According to LDA+U, GdSc2ZnN (P4/mmm) (at 7.5 GPa) has a density of states within about 0.2 eV of the Fermi level of 0.732 states/eV per atom, a spin polarisation near the Fermi level of -17.95 % and a largest spin moment on one atom of 6.956 μB.

According to r²SCAN, Sr2Zn3Ga4Si (P-4m2) has a density of states within about 0.2 eV of the Fermi level of 0.279 states/eV per atom.

At the LDA level, tetragonal ordered Hf₀.₄Ti₀.₆N (I4/mmm) shows a density of states within about 0.2 eV of the Fermi level of 0.392 states/eV per atom.

At the vdW-DF2 level, orthorhombic Ta₃Mo₅ (Imm2) (P = 8 GPa) shows a density of states within about 0.2 eV of the Fermi level of 0.485 states/eV per atom.

At the optPBE-vdW level, hexagonal ScAuSn (P-62m) shows a density of states within about 0.2 eV of the Fermi level of 0.629 states/eV per atom.

At the HSE06 level, cubic V₃PdN (Pm-3m) shows a density of states within about 0.2 eV of the Fermi level of 0.586 states/eV per atom, a shear modulus (Hill average) of 51.50 GPa, a Young's modulus (Hill average) of 144.9 GPa, an elastic constant C11 of 297.7 GPa, an elastic constant C12 of 241.3 GPa and an elastic constant C44 of 76.97 GPa.

According to vdW-DF-cx, monoclinic Ta₂ZnBr₆ (C2/m) has a density of states within about 0.2 eV of the Fermi level of 0.258 states/eV per atom.

At the v2-sregTM level, tetragonal Sr₂AgAuBi₂ (P-4m2) (+1% strain applied along the [100] axis) shows a density of states within about 0.2 eV of the Fermi level of 0.084 states/eV per atom.

According to HSE06, cubic Li₂RhGa (F-43m) (+2.4% biaxial strain in (001), no Poisson relaxation) has a density of states within about 0.2 eV of the Fermi level of 0.279 states/eV per atom, a mean Fermi velocity of 9.307 10⁵ m/s, an energy relative to the unstrained cell of 7.318 meV/atom and a mean in-plane stress, positive in tension of 3.879 GPa.

According to v2-sregTM, La2SnO2 (I4/mmm) has a density of states within about 0.2 eV of the Fermi level of 0.367 states/eV per atom.

At the TPSS level, NbRu4Al3 (Cmmm) shows a density of states within about 0.2 eV of the Fermi level of 0.454 states/eV per atom.

According to r²SCAN, orthorhombic TaWIrRh₅ (Amm2) has a density of states within about 0.2 eV of the Fermi level of 0.559 states/eV per atom, a shear modulus (Hill average) of 159.6 GPa, a Young's modulus (Hill average) of 408.8 GPa, a Poisson's ratio (Hill average) of 0.281, a longitudinal speed of sound in a polycrystal of 5.800 km/s and a transverse speed of sound in a polycrystal of 3.202 km/s.